DFT results

* bromine–molybdenum neutral-atom pair in isolation, ΔE = E_pair − ΣE_atom, lowest electronic state identified: scalar-relativistic r2SCAN (remark: not checked against measurements) pair potential V(r) at r = 2.2 Å -2.928 eV
* an isolated pair of neutral C and Ba atoms, lowest electronic state found, relative to the separate atoms: scalar-relativistic ωB97M-V (remark: not checked against measurements) pair potential V(r) at r = 1 Å 62.97 eV, pair potential V(r) at r = 1.1 Å 38.60 eV, pair potential V(r) at r = 1.2 Å 23.10 eV, pair potential V(r) at r = 1.3 Å 13.46 eV, pair potential V(r) at r = 1.4 Å 7.474 eV, pair potential V(r) at r = 1.5 Å 3.731 eV
* beryllium–rhenium neutral-atom pair in isolation, ΔE = E_pair − ΣE_atom, lowest electronic state identified: scalar-relativistic r2SCAN (remark: not checked against measurements) pair potential V(r) at r = 0.45 Å 656.2 eV, pair potential V(r) at r = 0.5 Å 478.6 eV, pair potential V(r) at r = 0.6 Å 269.4 eV
* an isolated pair of neutral K and Mo atoms, lowest electronic state found, relative to the separate atoms: scalar-relativistic CCSD(T) (remark: not checked against measurements) pair potential V(r) at r = 0.8 Å 316.3 eV, pair potential V(r) at r = 0.9 Å 195.6 eV, pair potential V(r) at r = 1 Å 125.7 eV, pair potential V(r) at r = 1.1 Å 83.37 eV, pair potential V(r) at r = 1.2 Å 55.86 eV, pair potential V(r) at r = 1.3 Å 38.05 eV